outward diffusion of N at the Si/Ti-terminated TiSi(210) surface, axes b < c < a, 1.0 N atoms/nm², from its most stable site up to 2.15 Å deep to that on the surface / BEEF-vdW + harmonic transition-state theory on rescaled rev-vdW-DF2 geometries and vibrations (remark: not checked against measurements; a lower route may have been missed) / log10 of the rate constant in s⁻¹ (200 °C): 5.9 / log10 of the rate constant in s⁻¹ (300 °C): 7.1 / log10 of the rate constant in s⁻¹ (400 °C): 8.0
amorphous SiO2 with one OH group to six Si (modelled as Si36O75H6), reaction Si-OH + CH3OH → Si-OCH3 + H2O of one molecule with one Si-OH bond, at one 1.61 Å bond picked for a low transition state, with the attacked Si bonded to 4 O, and the leaving O to 1 H and 1 Si at an angle of 120° to the bond / transition-state theory on r2SCAN+rVV10 (remark: not checked against measurements; the glass is a bond-switching model; may be several orders of magnitude too high; no tunnelling or back reaction) / log10 of the rate constant in s⁻¹ (once the molecule is beside the bond, 25 °C): -1.2 / log10 of the rate per bond in s⁻¹ (in equilibrium with the gas at 1 bar, 25 °C): -3.5
Na$_2$Si$_2$O$_5$ glass, reaction Na-O + H2 → Na-H + H-O of one molecule with one Na-O bond, for cleavage of one typical Na–O bond of length 2.24 Å, Na center bound to 5 O, departing O bound to 1 Si and 3 Na, angles at O of 86°, 116° and 120° to the bond / transition-state theory on r2SCAN+rVV10 (remark: not checked against measurements; a learned potential made the glass; other bonds change too; the search is unsure in glasses with a metal; rough, as the saddle's unstable mode wasn't resolved; the attacked bond doesn't fully break; no tunnelling or back reaction) / log10 of the rate constant in s⁻¹ (once the molecule is beside the bond, 400 °C): 5.9 / log10 of the rate constant in s⁻¹ (once the molecule is beside the bond, 900 °C): 8.0
outward migration of atomic nitrogen at the aluminum-terminated (110) surface of Al$_3$Ta, 1.4 N/nm², most stable site at 2.15–5 Å depth → most stable site at depth ≤ 2.15 Å / rev-vdW-DF2 + harmonic transition-state theory (remark: not checked against measurements) / log10 of the rate constant in s⁻¹ (200 °C): 1.6 / log10 of the rate constant in s⁻¹ (300 °C): 3.6 / log10 of the rate constant in s⁻¹ (400 °C): 5.0
F diffusion into the Ru(10$\bar{1}$0) surface, 1.4 F atoms/nm², from the lowest-energy site within 2.15 Å below the surface to the lowest-energy site at a depth of 2.15–4.3 Å / RPBE + harmonic transition-state theory on rescaled rev-vdW-DF2 geometries and vibrations (remark: not checked against measurements; a host atom moved far off its site) / log10 of the rate constant in s⁻¹ (200 °C): -12.3 / log10 of the rate constant in s⁻¹ (300 °C): -8.0 / log10 of the rate constant in s⁻¹ (400 °C): -5.0
inward diffusion of C at the TiN(100) surface, 1.4 carbon atoms nm⁻², surface to subsurface (depth ≤ 2.15 Å), most stable site in each region / rev-vdW-DF2 + harmonic transition-state theory (remark: not checked against measurements; run without spin, though it may be magnetic) / log10 of the rate constant in s⁻¹ (200 °C): 9.0 / log10 of the rate constant in s⁻¹ (300 °C): 9.6 / log10 of the rate constant in s⁻¹ (400 °C): 10.1
near-surface diffusion of B away from the bulk in Al/Co-terminated CoAl(110), 1.5 B atoms/nm², from the most stable subsurface site within 2.15 Å of the surface to the most stable surface site / r2SCAN+rVV10 + harmonic transition-state theory on rescaled rev-vdW-DF2 geometries and vibrations (remark: not checked against measurements; the slab may have a lower magnetic state; run without spin, though it may be magnetic; a host atom moved far off its site) / log10 of the rate constant in s⁻¹ (200 °C): -0.3 / log10 of the rate constant in s⁻¹ (300 °C): 2.0 / log10 of the rate constant in s⁻¹ (400 °C): 3.6
outward diffusion of N at the ferromagnetic Co(0001) surface, the most weakly bound atom of an adsorbed layer of 4.2 N atoms/nm² (2 per cell), with the others left on the surface, from its most stable site up to 2.15 Å deep to that on the surface / rev-vdW-DF2 + harmonic transition-state theory (remark: not checked against measurements; a lower route may have been missed) / log10 of the rate constant in s⁻¹ (200 °C): 6.4 / log10 of the rate constant in s⁻¹ (300 °C): 7.6 / log10 of the rate constant in s⁻¹ (400 °C): 8.4
inward migration of fluorine at the stepped (321) surface of molybdenum, F coverage 10.8 nm⁻² (6 per cell), least strongly bound atom, lowest-energy adsorption site → lowest-energy subsurface site (depth ≤ 2.15 Å), others stay on the surface / BEEF-vdW + harmonic transition-state theory on rescaled rev-vdW-DF2 geometries and vibrations (remark: not checked against measurements; a lower route may have been missed) / log10 of the rate constant in s⁻¹ (200 °C): -41.3 / log10 of the rate constant in s⁻¹ (300 °C): -32.0 / log10 of the rate constant in s⁻¹ (400 °C): -25.4
CaMgSi$_2$O$_6$ glass, reaction Mg-O + NH3 → Mg-NH2 + H-O of one molecule with one Mg-O bond, site picked for a low product: 1.97 Å bond, attacked Mg coordinated by 4 O, leaving O coordinated by 1 Si and 2 Mg at 112°, 125° to the bond / transition-state theory on r2SCAN+rVV10 (remark: not checked against measurements; a learned potential made the glass; other bonds change too; may be several orders of magnitude too high; the search is unsure in glasses with a metal; includes the molecule's move from another atom, where it may react more easily; the attacked bond doesn't fully break; no tunnelling or back reaction) / log10 of the rate constant in s⁻¹ (once the molecule is beside the bond, 25 °C): -11.0
near-surface O diffusion into the Al-terminated RuAl(100) slab, O coverage 9.8 nm⁻² (7 per cell), least strongly bound atom, lowest-energy adsorption site → lowest-energy subsurface site (depth ≤ 2.15 Å), others stay on the surface / BEEF-vdW + harmonic transition-state theory on rescaled rev-vdW-DF2 geometries and vibrations (remark: not checked against measurements; the layer reconstructs the surface, and other reconstructions may be lower; a whole plane shifted sideways, so it may depend on the slab's size; rough, as the saddle is mainly a motion of other atoms; the saddle leads to a state with another adatom moved) / log10 of the rate constant in s⁻¹ (200 °C): 1.3 / log10 of the rate constant in s⁻¹ (300 °C): 3.4 / log10 of the rate constant in s⁻¹ (400 °C): 4.9
inward migration of fluorine at the Si/Ti-terminated (0001) surface of Ti$_5$Si$_3$, F coverage 10.4 nm⁻² (5 per cell), least strongly bound atom, lowest-energy adsorption site → lowest-energy subsurface site (depth ≤ 2.15 Å), others stay on the surface / rev-vdW-DF2 + harmonic transition-state theory (remark: not checked against measurements; metastable, as a structure with one of the layer's atoms under the surface lies lower) / log10 of the rate constant in s⁻¹ (200 °C): 1.0 / log10 of the rate constant in s⁻¹ (300 °C): 3.1 / log10 of the rate constant in s⁻¹ (400 °C): 4.5